1. otherwise hydrogen-terminated Si(001) 2x1 surface, reaction Si2H6(g) → SiH3* + SiH3* (dissociative adsorption) at the two atoms of one dimer (bare Si and bare Si), 2.36 nm² surface cell: rev-vdW-DF2//r2SCAN+rVV10 (remark: r2SCAN+rVV10 missed its lab check on barriers) activation barrier (from the adsorbed state) 0.53 eV, transition-state energy (relative to the separated reactants) 0.10 eV, reverse barrier 2.61 eV, overall barrier (largest rise from any state to a later one) 0.53 eV